ordered Sr1.25Ca0.75Si in Pm, no. 6, neutral Sr vacancy (V_Sr) (site 1 of 5), supercell of 24 atoms by PBEsol+SOC (remark: doubtful: the moment doesn't fit the electron count, so bands are partly filled on this k-mesh) → total magnetic moment per cell 1.596 Bohr magnetons, largest atomic spin magnetic moment 0.119 Bohr magnetons, maximum on-site orbital magnetic moment (absolute value) 0.001 Bohr magnetons
PtRu(110) surface in P4/mmm, no. 123, 11.4-Å-thick slab by vdW-DF3-opt1 → DOS within ~0.2 eV of EF 1.441 states/eV per atom